{"compound": "a-SiO2 with OH coverage of 4.1 nm⁻²", "system": "Si atom (in a molecule with no bond to the surface; bonded to 3 H and N) of intact adsorbed SiH3(NiPr2), coverage 0.69 per nm²", "method": "r2SCAN on r2SCAN+rVV10 geometries", "remark": "one small patch, and a learned potential made the glass; the surface is metastable, as it has a lower form; at best metastable, as a reacted form is lower", "initial-state Bader charge of Si (no core hole) [e]": 2.71, "Bader charge of Si with the core hole (hole charge included) [e]": 2.07, "change in adsorbate Bader electron population from the ground state to the core-hole state (overestimates electron transfer)": 0.06}
{"compound": "amorphous InGaZnO4 generated with a cooling rate of 270 K/ps", "system": "O atom (bonded to 2 Ga and 1 Zn; 2.80 Å from the defect) at an O vacancy (charge 0; the missing O was bonded to 1 In, 1 Ga and 2 Zn; nearest metals Zn at 1.8 Å, Ga at 1.9 Å, In at 2.0 Å, Zn at 2.5 Å and Zn at 3.7 Å)", "method": "LAK on r2SCAN geometries", "remark": "such values missed their lab check; a learned potential made the glass", "oxygen-17 quadrupolar coupling C_Q [MHz]": 5.00}
{"compound": "gaseous CH2OMe⁻", "system": "singlet, rearranged, anion of: methoxymethyl radical", "method": "ωB97X-D3(BJ)", "C-H distance (min.) [Å]": 1.097, "C-O distance (min.) [Å]": 1.337}
{"compound": "HfCp2Me2 adsorbed on bare Mo(110)", "system": "coverage 0.89 per nm², reacted: split into HfC11H13 (on Mo) and CH3 (on Mo), 1 Hf-C and 1 C-H bonds opened and 1 Hf-H bond formed", "method": "rev-vdW-DF2", "remark": "the same calculation in r2SCAN+rVV10 missed its lab check; other products may be lower", "energy of reactive adsorption from the gas phase, negative for exothermic adsorption [eV]": -3.34}
{"compound": "bare Pt(111)", "system": "HfCl4 adsorbed on a full inhibitor layer of acetic acid (bound by AcOH → C2H3O2* + ½ H2; 7.2 per nm²), less one molecule per cell,, 1.67 nm² cell, gas at 10 Pa", "method": "transition-state theory on rev-vdW-DF2//r2SCAN+rVV10", "remark": "not checked against measurements; with estimated vibrations", "log10 θ_mol,eq (fractional, non-reactive) at 250 °C": -6.4}
{"compound": "reaction Ru(dmbd)(CO)3* + O* → Ru(CO)3* + CH3C(CH2)C(CH2)(CH3)O* on Ru(10-11)", "system": "dmbd: 2,3-dimethylbutadiene", "method": "harmonic transition-state theory on r2SCAN+rVV10//rev-vdW-DF2", "remark": "the same calculation in rev-vdW-DF2 missed its lab check on barriers; a much lower path may exist", "log10 of the forward rate constant in site⁻¹ s⁻¹ at 200 °C and unit coverages": -12.0, "log10 of the forward rate constant in site⁻¹ s⁻¹ at 300 °C and unit coverages": -7.3, "log10 of the forward rate constant in site⁻¹ s⁻¹ at 400 °C and unit coverages": -4.1}
{"compound": "TaCl5 adsorption complex on OH-covered amorphous HfO2, with 6.7 OH groups/nm²", "system": "coverage 0.84 per nm², intact", "method": "ωB97M-V//r2SCAN+rVV10", "remark": "not checked against measurements; one small patch, and a learned potential made the glass; a bond of the surface opens", "binding energy to the surface (negative if bound) [eV]": -2.52}
{"compound": "diamond cubic Si", "space_group": "Fd-3m", "system": "Mg on Si's site, charge -1, spin 1/2, about C3v symmetry, nucleus: Si with 4 Si at 2.35 to 2.36 Å, 3.65 Å from the atom with the most spin, mean of 3 alike", "method": "HSE06", "site spin magnetisation (Voronoi-cell integration) [electrons]": 0.036, "s-orbital spin population in the atom's PAW sphere [electrons]": 0.003, "site-projected net spin of p character (PAW sphere) [electrons]": 0.014, "atomic d spin population ρ_d (PAW sphere) [electrons]": 0.001}